## (110) CsTlClI surface (space group P4mm), 10.5 Å thick layer
HSE06@PBE results
electron affinity (EA): 1.93 eV